{"compound": "clean Cu(100)", "system": "surface Cu atom (bonded to 8 Cu, and to 2 C of the adsorbate; 0.2 Å above the adsorbate-free surface's top heavy atom) beside intact adsorbed C2H4, 0.99 nm⁻² coverage", "method": "r2SCAN+rVV10", "shortest bond length Cu-Cu [Å]": 2.56, "longest bond length Cu-Cu [Å]": 2.59, "bond length Cu-C (to the adsorbate) [Å]": 2.18}